Task: estimate the r2SCAN+rVV10 result for Pca2₁ HfO₂ with 6.25% C on the cation sites (stress-free, one quasi-random Hf30C2O64 cell).
Answer: effective coordination number of C 3.0, mean bond length of C 1.289 Å, effective coordination number of Hf 6.6, mean bond length of Hf 2.126 Å, effective coordination number of O 3.1 and mean bond length of O 2.043 Å

Q: What does r2SCAN+rVV10 give for w-AlN:(Hf,C) with Hf substituting 4.17% of cations and C substituting 4.17% of anions (stress-free, one quasi-random Al46Hf2C2N46 cell)?
A: The effective coordination number of C is 4.0 and the mean bond length of C is 1.946 Å.

Task: estimate the r2SCAN+rVV10 result for polar orthorhombic (Pca21) HfO2 with C on 3.12% of the cation sites (stress-free, one quasi-random Hf31CO64 cell).
Answer: effective coordination number of C 3.0, mean bond length of C 1.289 Å, effective coordination number of Hf 6.7, mean bond length of Hf 2.129 Å, effective coordination number of O 3.3 and mean bond length of O 2.086 Å